Calculated properties

compound & functional & breaking Al-C bond distance at the TS [angstrom] & ν‡ (magnitude of the imaginary frequency, fixed slab) [1/cm] & net Bader charge on the adsorbate in the activated complex [e] & ZPE correction to E$_a$,fwd [eV] \\
\hline
reaction Al(CH3)2(Cp)* → Al(CH3)(Cp)* + CH3* on Al/Cu-terminated η2-CuAl(001) (axes b < c < a) & rev-vdW-DF2 & 2.67 & 38 & -0.38 & 0.00 \\